Simulation summary

[G0W0@r²SCAN (with r²SCAN's spin-orbit coupling added)] calcite-type InBO3 in R-3c: calculated least direct gap by G0W0 with spin-orbit coupling = 6.05 eV, calculated excess of the least direct gap over the band gap by G0W0 with spin-orbit coupling = 0.48 eV
[G0W0@r²SCAN (with r²SCAN's spin-orbit coupling added)] Hg3AsS4Cl in P63mc: calculated least direct gap by G0W0 with spin-orbit coupling = 2.98 eV, calculated excess of the least direct gap over the band gap by G0W0 with spin-orbit coupling = 0.47 eV
[G0W0@r²SCAN (with r²SCAN's spin-orbit coupling added)] ordered BeTe0.5Se0.5 in I-42d: calculated least direct gap by G0W0 with spin-orbit coupling = 3.42 eV, calculated excess of the least direct gap over the band gap by G0W0 with spin-orbit coupling = 0.00 eV
[G0W0@r²SCAN] KTiON in Pca2_1: calculated least direct gap by G0W0 with spin-orbit coupling = 4.38 eV, calculated excess of the least direct gap over the band gap by G0W0 with spin-orbit coupling = 0.08 eV
[G0W0@r²SCAN (with r²SCAN's spin-orbit coupling added)] LiAgZnSnTe4 in I-4: calculated least direct gap by G0W0 with spin-orbit coupling = 1.44 eV, calculated excess of the least direct gap over the band gap by G0W0 with spin-orbit coupling = 0.00 eV
[G0W0@r²SCAN (with r²SCAN's spin-orbit coupling added)] CdS in P4_2/mnm: calculated least direct gap by G0W0 with spin-orbit coupling = 2.54 eV, calculated excess of the least direct gap over the band gap by G0W0 with spin-orbit coupling = 0.00 eV
[G0W0@r²SCAN (with r²SCAN's spin-orbit coupling added)] Zn(OH)Cl in P63mc: calculated least direct gap by G0W0 with spin-orbit coupling = 5.49 eV, calculated excess of the least direct gap over the band gap by G0W0 with spin-orbit coupling = 0.00 eV
[G0W0@r²SCAN (with r²SCAN's spin-orbit coupling added)] Pd2S3 in Pmmn: calculated least direct gap by G0W0 with spin-orbit coupling = 1.02 eV, calculated excess of the least direct gap over the band gap by G0W0 with spin-orbit coupling = 0.26 eV
[G0W0@r²SCAN (with r²SCAN's spin-orbit coupling added)] LaAgOTe in P4/nmm: calculated least direct gap by G0W0 with spin-orbit coupling = 2.46 eV, calculated excess of the least direct gap over the band gap by G0W0 with spin-orbit coupling = 0.00 eV
[G0W0@r²SCAN (with r²SCAN's spin-orbit coupling added)] CdSiTe3 in P42/mnm: calculated least direct gap by G0W0 with spin-orbit coupling = 2.15 eV, calculated excess of the least direct gap over the band gap by G0W0 with spin-orbit coupling = 0.04 eV
[G0W0@r²SCAN (with r²SCAN's spin-orbit coupling added)] Cs4ZnSe3 in P21/m: calculated least direct gap by G0W0 with spin-orbit coupling = 3.69 eV, calculated excess of the least direct gap over the band gap by G0W0 with spin-orbit coupling = 0.00 eV
[G0W0@r²SCAN (with r²SCAN's spin-orbit coupling added)] Cs2Cd2AsBr3 in P-4m2: calculated least direct gap by G0W0 with spin-orbit coupling = 2.52 eV, calculated excess of the least direct gap over the band gap by G0W0 with spin-orbit coupling = 0.25 eV